First-principles data

mBJ predicts that orthorhombic PbAg$_2$GeTe$_4$ [Ama2] has a CBM effective mass of 1.29 m₀.
GGA-PBEsol predicts that SbB3O6 [C2] has a G$_{VRH}$ of 34.14 GPa, an E$_{Hill}$ of 83.68 GPa, a Poisson's ratio (Hill) of 0.226, a v$_L$ (polycrystal) of 5.083 km/s and a polycrystalline shear wave velocity of 3.025 km/s.